r2SCAN run on Sc₂Zr₅O₁₃ (space group #146) finished: high-frequency dielectric constant ε∞ (r2SCAN) = 4.87